DFT results

According to PBE, fluorite-type nickel disilicide ((001) in-plane biaxial strain of +2.4%) (remark: without LO-TO splitting) has a highest optical phonon frequency at Γ of 346 cm⁻¹. According to GFN1-xTB (tight binding), AlGa₅P₃As₃ (Pmm2, #25) (remark: without LO-TO splitting) has a highest optical phonon frequency at Γ of 351 cm⁻¹.